Calculated properties

RPBE-D3//r2SCAN+rVV10 run on N2 adsorbed on dried amorphous SiO2, with strained, exposed Si and 1.4 free OH per nm², coverage 0.69 per nm², intact (remark: the same calculation in r2SCAN+rVV10 missed its lab check; one small patch, and a learned potential made the glass; the surface is metastable, as it has a lower form) finished: adsorption energy, defined as E(adsorbate/surface) − E(surface) − E(free adsorbate) = -0.20 eV
HSE06-D3//r2SCAN+rVV10 run on SiMe3(OH) adsorbed on Si(100)-(2×1), with one OH and one H on each dimer, and every OH on the same side of the row, adsorbed without dissociation, 0.85/nm² (remark: not checked against measurements) finished: adsorption energy, defined as E(adsorbate/surface) − E(surface) − E(free adsorbate) = -0.89 eV